{"compound": "substrate-free HfO₂ film with a thickness of 6 cation layers, cut parallel to the (001) plane of the polar Pca21 crystal", "system": "polar axis c, 1×2 cell, with 2 × (OH⁻ added on the positive face and H⁺ added on the negative face), doped with 1 Ti for Hf per 52 Å² cell, dopants in the middle layers", "method": "r2SCAN+rVV10", "remark": "not checked against measurements", "mean CN_eff(Ti)": 5.3, "average Ti bond length [Å]": 1.978, "average Bader charge of Ti [e]": 2.33, "mean bond-vector change far from the dopant atoms [Å]": 0.01}